* a single Rh adatom on Rh(111) with Mo in a quarter of its top layer: r2SCAN+rVV10 (remark: this method missed its lab check on metal adatoms; the program warned about an electronic state; the slab's magnetism may be an artefact; the added element's arrangement is assumed) adsorption energy from the free atom (negative if bound) -5.043 eV
* single adatom of Ru on Mo(110) with one quarter of its top-layer sites taken by Bi: RPBE (remark: the same calculation in r2SCAN+rVV10 missed its lab check on metal adatoms; the adatom is metastable, as it's lower once it enters or rearranges the surface; the adatom is partly embedded, or the surface buckles under it; the added element's arrangement is assumed) adsorption energy from the free atom (negative if bound) -4.721 eV